DFT results

1. YPdZn2Al (Imm2): MACE-MPA-0 (machine-learned potential) formation energy -0.55 eV/atom
2. YAuSTe (R-3m, no. 166): HSE volume 25.4 Å³/atom